First-principles data

When S at a subsurface interstitial site of the Al/Co-terminated CoAl(110) surface (S areal density 1.5 nm⁻², energetically preferred site between 2.15 and 4.3 Å deep) is calculated with rev-vdW-DF2 (remark: magnetic, but relaxed without spin; metastable, as a structure with a displaced host atom lies lower), the signed vertical distance of S above the clean slab's top atoms is -2.96 Å, the r(S–nearest Co) is 1.99 Å, the r(S–nearest Al) is 2.17 Å and the S Bader charge is -1.52 e. When S_Zr in ZrSi₂(021) (Si-terminated, site depth 1.1 Å) (lattice parameters c < a < b, S relaxed off-site) is calculated with rev-vdW-DF2 (remark: metastable, as the impurity lies lower away from the site), the signed vertical distance of S above the clean slab's top atoms is 0.63 Å, the distance of S from the ideal lattice position is 2.28 Å, the r(S–nearest Si) is 2.20 Å, the r(S–nearest Zr) is 2.73 Å, the S Bader charge is -1.02 e and the largest atomic displacement in the host lattice is 0.51 Å.